Computed values

formula; space group; theory; result
Sc2Rh3Sn; P-3m1, No. 164; r2SCAN meta-GGA; "mean Sc Bader volume 9.9 Å3; mean Rh Bader volume 20.5 Å3; mean Sn Bader volume 17.3 Å3"
Cs2NaScSb2; Ibam, No. 72; r²SCAN+rVV10; "mean Cs Bader volume 43.0 Å3; mean Na Bader volume 10.9 Å3; mean Sc Bader volume 14.1 Å3; mean Sb Bader volume 60.1 Å3"
Sb3AsS6; P21/m; r²SCAN+rVV10; "mean Sb Bader volume 22.3 Å3; mean As Bader volume 18.8 Å3; mean S Bader volume 26.9 Å3"
NaAgCaBr4; Imma, No. 74; r²SCAN+rVV10; "mean Na Bader volume 9.2 Å3; mean Ag Bader volume 25.1 Å3; mean Ca Bader volume 13.8 Å3; mean Br Bader volume 39.9 Å3"
La6MgCo2; C2/m, No. 12; r2SCAN meta-GGA; "mean La Bader volume 29.9 Å3; mean Mg Bader volume 37.1 Å3; mean Co Bader volume 22.4 Å3"
Ru5PtAl6; Immm, No. 71; r2SCAN meta-GGA; "mean Ru Bader volume 21.6 Å3; mean Pt Bader volume 23.1 Å3; mean Al Bader volume 4.8 Å3"
KNa2AcBr6; R3, No. 146; r²SCAN+rVV10; "mean K Bader volume 22.1 Å3; mean Na Bader volume 9.6 Å3; mean Ac Bader volume 26.3 Å3; mean Br Bader volume 44.6 Å3"
ZnFeIrO6; P-31c, No. 163; r²SCAN+U; "mean Zn Bader volume 8.9 Å3; mean Fe Bader volume 6.9 Å3; mean Ir Bader volume 10.5 Å3; mean O Bader volume 11.5 Å3"
VNi6Al3; P21/m, No. 11; r2SCAN meta-GGA; "mean V Bader volume 9.9 Å3; mean Ni Bader volume 14.7 Å3; mean Al Bader volume 5.5 Å3"
K4Y3ThS8; R-3m; r²SCAN+rVV10; "mean K Bader volume 20.5 Å3; mean Y Bader volume 14.9 Å3; mean Th Bader volume 21.4 Å3; mean S Bader volume 33.0 Å3"
Ba2AlS4; P-1, No. 2; r²SCAN+rVV10; "mean Ba Bader volume 26.5 Å3; mean Al Bader volume 5.2 Å3; mean S Bader volume 32.6 Å3"
PbTiWO6; P-31c, No. 163; r2SCAN meta-GGA; "mean Pb Bader volume 21.6 Å3; mean Ti Bader volume 6.8 Å3; mean W Bader volume 8.7 Å3; mean O Bader volume 14.5 Å3"
NdPt5; P6/mmm; r2SCAN meta-GGA; "mean Nd Bader volume 18.5 Å3; mean Pt Bader volume 18.4 Å3"
Zr2Ru5B4; Pbam, No. 55; r2SCAN meta-GGA; "mean Zr Bader volume 12.0 Å3; mean Ru Bader volume 15.0 Å3; mean B Bader volume 8.0 Å3"
Sr2ZnGe3; Fmmm, No. 69; r2SCAN meta-GGA; "mean Sr Bader volume 20.2 Å3; mean Zn Bader volume 21.1 Å3; mean Ge Bader volume 28.6 Å3"
YScTe2; R3m, No. 160; r²SCAN+rVV10; "mean Y Bader volume 19.2 Å3; mean Sc Bader volume 12.3 Å3; mean Te Bader volume 38.4 Å3"
Y2PtCu; Pmc21, No. 26; r2SCAN meta-GGA; "mean Y Bader volume 16.5 Å3; mean Pt Bader volume 31.1 Å3; mean Cu Bader volume 23.4 Å3"
GeO2 (germanium dioxide); I-42d, No. 122; r2SCAN meta-GGA; "mean Ge Bader volume 7.9 Å3; mean O Bader volume 18.9 Å3"
Pd4AgSn; C2/m, No. 12; r2SCAN meta-GGA; "mean Pd Bader volume 16.3 Å3; mean Ag Bader volume 15.4 Å3; mean Sn Bader volume 15.7 Å3"
La2ScGa; P21/m, No. 11; r2SCAN meta-GGA; "mean La Bader volume 29.1 Å3; mean Sc Bader volume 19.9 Å3; mean Ga Bader volume 32.9 Å3"
Eu2V2O7; C2/m, No. 12; r2SCAN meta-GGA; "mean Eu Bader volume 18.3 Å3; mean V Bader volume 7.8 Å3; mean O Bader volume 17.1 Å3"
FeGeF6; P-1, No. 2; r²SCAN+U; "mean Fe Bader volume 9.6 Å3; mean Ge Bader volume 5.4 Å3; mean F Bader volume 13.8 Å3"
Sc2RhGa; P4/mmm, No. 123; r2SCAN meta-GGA; "mean Sc Bader volume 11.0 Å3; mean Rh Bader volume 25.7 Å3; mean Ga Bader volume 22.7 Å3"
Pb3MgBr8; R-3m, No. 166; r²SCAN+rVV10; "mean Pb Bader volume 25.4 Å3; mean Mg Bader volume 6.2 Å3; mean Br Bader volume 38.9 Å3"
Li3Nd2SmTe6; C2/m, No. 12; r²SCAN+rVV10; "mean Li Bader volume 4.3 Å3; mean Nd Bader volume 21.1 Å3; mean Sm Bader volume 19.8 Å3; mean Te Bader volume 47.3 Å3"
La2AgGa3Al4; P-4m2, No. 115; r2SCAN meta-GGA; "mean La Bader volume 23.4 Å3; mean Ag Bader volume 25.6 Å3; mean Ga Bader volume 27.2 Å3; mean Al Bader volume 12.8 Å3"
CsAuSiSe3; C2/m, No. 12; r²SCAN+rVV10; "mean Cs Bader volume 39.7 Å3; mean Au Bader volume 31.8 Å3; mean Si Bader volume 8.3 Å3; mean Se Bader volume 35.5 Å3"
YFeAl; Imma, No. 74; r2SCAN meta-GGA; "mean Y Bader volume 16.3 Å3; mean Fe Bader volume 20.6 Å3; mean Al Bader volume 19.2 Å3"
TmNbO4; C2/c; r2SCAN meta-GGA; "mean Tm Bader volume 11.6 Å3; mean Nb Bader volume 9.5 Å3; mean O Bader volume 12.5 Å3"
NdMn4Al8; I4/mmm, No. 139; r2SCAN meta-GGA; "mean Nd Bader volume 19.4 Å3; mean Mn Bader volume 17.9 Å3; mean Al Bader volume 14.4 Å3"
Ca2TiRuO6; P21/c, No. 14; r2SCAN meta-GGA; "mean Ca Bader volume 11.3 Å3; mean Ti Bader volume 6.8 Å3; mean Ru Bader volume 10.3 Å3; mean O Bader volume 12.1 Å3"
Cr2TiS4; C2/m, No. 12; r2SCAN meta-GGA; "mean Cr Bader volume 9.9 Å3; mean Ti Bader volume 10.3 Å3; mean S Bader volume 23.2 Å3"